Calculated properties

monoclinic HfO2 (space group P21/c), Mo on Hf's site, net spin 0 μB at charge +2 and 1 μB at charge +1 / HISS / mass-weighted displacement ΔQ between the charge states (+2/+1) 1.81 amu^½ Å / largest displacement of an atom between the charge states (+2/+1) 0.14 Å